Computed values

Task: estimate the SCAN+rVV10 result for Pt replacing vanadium (Pt_V) in tetragonal scheelite bismuth vanadate (I41/a, #88) (1 in 4).
Answer: calculated max. energy gap near EF 1.059 eV and calculated gap between the highest occupied and lowest unoccupied levels 0.000 eV

Q: What does DFT-r2SCAN give for vanadium replacing Mo in a sheet of molybdenum ditelluride (1 in 12) (remark: doubtful)?
A: The substitutional energy is 0.11 eV.